First-principles data

Task: estimate the HSE06 result for a Si vacancy near the SiO₂/4H-SiC(11̄00) interface (in 4H-SiC, d = 2.8 Å from interface 1, site CN = 4 (C)) (remark: one site in one model; the defect moves or rebonds away from this site; this method missed its lab check; includes rebonding).
Answer: mass-weighted structural difference between the equilibrium geometries in charge states +1 and -1 9.8 amu^½ Å

Task: estimate the PBEsol on HSE06 geometries result for a substitutional Ga impurity at the Mg site next to a substitutional N impurity at the O site in rock salt MgO (charge +1, spin 1/2, about C2v symmetry, nucleus: O with 6 Mg at 2.10 to 2.14 Å, 2.92 Å from the atom with the most spin, mean of 2 alike).
Answer: ¹⁷O isotropic hyperfine coupling constant -7.64 MHz, anisotropic ¹⁷O hyperfine coupling constant b (A∥ = a + 2b) -11.4 MHz, electric quadrupole interaction constant eQV_zz/h of O-17 -1.24 MHz and spin-up minus spin-down electron count in the atom's Voronoi cell 0.071 electrons

Q: What does r2SCAN+rVV10//rev-vdW-DF2 give for Al/Ru-terminated RuAl(110) with adsorbed CH₂CCHCO (remark: the same calculation in rev-vdW-DF2 missed its lab check; the slab's lower magnetic state isn't used)?
A: The formation energy taking CH₄(g), H₂O(g) and H₂(g) as reference states is 4.62 eV.

Task: estimate the HSE06-D3(BJ)//r2SCAN+rVV10 result for the reaction O-H* + Ti(NEtMe)4 → O-Ti(NEtMe)3* + HNEtMe (first ligand exchange) on SiO₂(101) (α-cristobalite, 4.9 single silanols/nm²) (1.63 nm² surface cell) (remark: not checked against measurements).
Answer: pre-reaction adsorption energy (negative = energetically favorable) -1.21 eV, final-state energy with the by-product desorbed, referenced to the isolated reactants -1.52 eV, energy of the separated products relative to the separated reactants for the best site identified -1.93 eV, reaction energy ΔEr before product desorption, referenced to the separated reactants -1.76 eV and E_des of the gas-phase product 0.24 eV

Task: estimate the ωB97M-V//ωB97X-D3(BJ) result for gaseous GaMe2(py) (name: dimethyl(pyridine)gallium) (remark: not checked against measurements; a ground state's spin is unsure; spin-contaminated).
Answer: adiabatic electron affinity 0.39 eV

Q: What does HSE06 on r2SCAN geometries give for an In atom (neighbours O at 2.10, 2.15, 2.16, 2.19, 2.36 and 2.36 Å; nearest metal In at 3.12 Å; 4.72 Å from the defect) at an O vacancy with one H 3.2 Å away (charge 0; as H on metal; the missing O was bonded to 4 In; the metals nearest to the vacant site are In at 1.9 Å, In at 2.0 Å, In at 2.4 Å, In at 3.8 Å and In at 3.8 Å) in amorphous oxide of In and Ga in the atomic ratio 3:1 (remark: a learned potential made the glass; it may ionize in a larger cell; this form is never the stable one in HSE06)?
A: The s contribution to the local spin moment in the PAW sphere is 0.005 electrons, the np↑ − np↓ within the atomic PAW sphere is 0.002 electrons and the d component of the site-projected spin magnetisation (PAW sphere) is 0.001 electrons.

Q: What does ωB97M-V//ωB97X-D3(BJ) give for gaseous Ru(N(CH3)2)F4?
A: The energy of the quartet relative to the doublet is 20.4 kJ/mol.

Task: estimate the ωB97M-V//r2SCAN+rVV10 result for the reaction O-H* + WF6 → O-WF5* + HF (first ligand exchange) on hydroxylated hexagonal La2O3(0001), with 10.0 OH per nm² (1.20 nm² cell) (remark: not checked against measurements; other bonds change too).
Answer: energy change on going from the separated reactants to the separated products -2.48 eV, energy of the adsorbed products relative to the separated reactants, before desorption -3.03 eV and desorption energy of the gas-phase product 0.55 eV

Task: estimate the ωB97X-D3(BJ) result for the gas-phase formation of HfH₃Cl and HCl from HfH₂Cl₂ and H₂ by protonolysis.
Answer: r(Hf–Cl) of the reacting bond in the first reactant 2.32 Å, MBO(Hf–Cl) for the reacting bond in the first reactant 1.15, Hirshfeld charge of Hf in the first reactant 0.69 e, H–H distance of the second reactant's reacting bond 0.76 Å and Mayer bond order for the H-H bond of the second reactant that undergoes reaction 1.00

Q: What does r2SCAN+rVV10 give for SiMe3(NMe2) adsorbed on fluorinated α-Al2O3(0001), with 5.1 terminal F and 5.1 bridging F per nm² (non-dissociative adsorption, θ = 0.73 nm⁻²) (remark: a bond of the surface opens)?
A: The shortest adsorbate–surface N–Al distance is 1.98 Å, the largest Si-N bond length change, adsorbed minus free molecule is 0.150 Å, the largest C-N bond length change, adsorbed minus free molecule is 0.054 Å and the largest Si-C bond length change, adsorbed minus free molecule is -0.023 Å.

Task: estimate the r2SCAN+rVV10//rev-vdW-DF2 result for the reaction CO2* → CO* + O* on Mo(321) precovered with 9.0 CO per nm² (1.11 nm² cell) (remark: the same calculation in rev-vdW-DF2 missed its lab check on clean surfaces' barriers; the layer has a lower arrangement that the search missed; the barrier may be far too high, as the path may not begin at the reactant's lowest pose; the layer rearranges into a higher form than its reference, and a lower one may exist; the search may have missed a lower arrangement of the layer; any barrier to entering the layer is left out).
Answer: ETS − E(gas-phase reactant) -0.50 eV

Q: What does r2SCAN with HSE06 band edges give for a substitutional Co impurity at the Hf site in hafnium zirconium oxide HfZrO₄ in Cmmm, No. 65 (remark: such peaks were too low in GaN; this method missed its lab check on levels)?
A: The PL peak position for radiative electron capture by the -1 charge state is 2.41 eV.

Task: estimate the harmonic transition-state theory on optB88-vdW//rev-vdW-DF2 result for the reaction Ru(C2H5)Cp(CO)2* → Ru(C2H5)(CO)2* + (Cp)* on Ru(0001) precovered with 5.0 O per nm² (1.59 nm² cell) (remark: the same calculation in rev-vdW-DF2 missed its lab check on clean surfaces' barriers; the barrier may be too high, as the path starts above the reactants' lowest state; DFT didn't follow the whole path; may be too fast, as any rise to the separated fragments isn't counted).
Answer: lg(k_fwd/s⁻¹) at 200 °C 1.0, lg(k_fwd/s⁻¹) at 300 °C 3.0, lg(k_fwd/s⁻¹) at 400 °C 4.4 and log10 of the reactive sticking probability at 300 °C, assuming no blocking by the layer 0.0

Task: estimate the RPBE on rescaled r2SCAN geometries result for diffusion of interstitial F in hexagonal niobium nitride NbN in P6̄m2, No. 187 (remark: not checked against measurements).
Answer: activation energy for migration along [001] neglecting zero-point energy 2.74 eV and diffusion barrier along [001] with r2SCAN zero-point correction 2.70 eV

Task: estimate the DD-PBE0 on r2SCAN geometries result for an extra Ru atom in amorphous As2Se3 (charge +4, Fermi level at mid-gap, mean over cells' lowest sites) (remark: not checked against measurements; a learned potential made the glass; the guest binds to a flaw of the glass in some cells).
Answer: incorporation energy relative to an isolated Ru atom -3.62 eV

Q: What does r2SCAN ΔSCF on r2SCAN+rVV10 geometries give for a C atom (bonded to 3 H and C; one of 2 alike) of intact adsorbed iPrOH on monoclinic HfO₂(001) after fluorination, with 7.6 F atoms/nm² in bridge sites (surface coverage 0.95 nm⁻²) (remark: its lab check passed, but had no case like this; one of several forms of this termination; the surface is metastable, as it has a lower form)?
A: The C 1s core ionization energy (relative to the vacuum level of the surface with no adsorbate, calibrated using one experimental peak) is 290.55 eV.

Task: estimate the optB88-vdW//rev-vdW-DF2 result for the elementary step SiCl₂I₂* → SiClI₂* + Cl* on the Si-terminated (210) surface of HfSi (cell with b < c < a) (remark: the same calculation in rev-vdW-DF2 missed its lab check; it probably has a faster way to split).
Answer: ETS − E(gas-phase reactant) -2.26 eV

Task: estimate the binary-encounter-Bethe (BEB) theory on Hartree-Fock orbitals with an ωB97M-V threshold result for gaseous GeH3(iPr) (name: isopropylgermane) (remark: this method missed its lab check).
Answer: peak value of the total electron ionisation cross-section Q_ion 12.6 Å²

Task: estimate the r2SCAN+rVV10 result for the band of the bend of SiH bonded to three Si (4 modes per cell) beside the reacting site before the step Si2H6(g) → SiH3* + SiH3* (at two bonded surface atoms (bare Ge and bare Ge)) on otherwise H-terminated Si(110) (1.3 nm² supercell).
Answer: harmonic wavenumber of the lowest mode in the band 617 cm-1 and highest harmonic frequency in the band 635 cm-1

Q: What does r2SCAN+rVV10 give for isolated Mo(ads) on biaxially strained Al(111) (ε = −1.5%, compressive) (remark: this method missed its lab check on metal adatoms; a lower site may have been missed; functionals disagree on its spin)?
A: The Eb of the adatom relative to the free atom (negative = bound) is -2.556 eV.

Q: What does rev-vdW-DF2 give for the band of the C-C stretch of CH3 bonded to C (one mode per cell) at the reacting site before the step Et* + H* → C2H6 (earlier: C2H6 dissociates at a bond to H) on bare (111)-oriented Rh (1.0 nm² supercell)?
A: The average length of the stretching bonds is 1.521 Å.

Task: estimate the rev-vdW-DF2//r2SCAN+rVV10 result for the reaction Hf(acac)* + F* + Hacac(g) → Hf(acac)2* + HF(g) at a top Hf atom (originally bonded to 6 F) on amorphous HfOF2 (1.39 nm² cell) (remark: not checked against measurements; a state may be metastable; one site of one small amorphous model).
Answer: reaction energy of ligand uptake -0.14 eV

Q: What does transition-state theory on rev-vdW-DF2//r2SCAN+rVV10 give for the reaction Ga(C2H5)3(g) + H* → Ga(C2H5)2* + C2H6(g) (exchange with a surface group; the molecule's C atom bonds to the surface group's H atom, and the rest of the molecule stays on the surface) at a surface Al atom on hydrogen-terminated AlN(0001) surface (0.75 ML H coverage, 1.00 nm² surface cell) (remark: not checked against measurements; a higher saddle may lie on the way; a lower path may exist; the saddle covers only a later part of the step)?
A: The base-10 logarithm of the rate constant (s⁻¹) at 1100 °C, with an intermediate as the initial state is 6.5, the base-10 logarithm of the rate constant (s⁻¹) at 1350 °C, with an intermediate as the initial state is 7.6 and the base-10 logarithm of the rate constant (s⁻¹) at 1600 °C, with an intermediate as the initial state is 8.5.

Q: What does HSE06 give for the Mg–vacancy pair moving on the B sublattice in cubic BN in F4̄3m, No. 216 (path: the lowest for long-range travel, charge -4) (remark: the pair may not be bound; not checked against measurements)?
A: The lowest principal value of the elastic dipole difference, saddle point minus orientation-averaged ground state (positive = expansive) is -10.6 eV, the intermediate principal component of the activation elastic dipole, saddle point minus orientation-averaged ground state (positive if it expands the crystal) is -3.2 eV and the ΔP_max, largest principal elastic dipole of the transition state after subtracting the orientation-averaged ground-state dipole (positive for dilatation of the crystal) is 17.6 eV.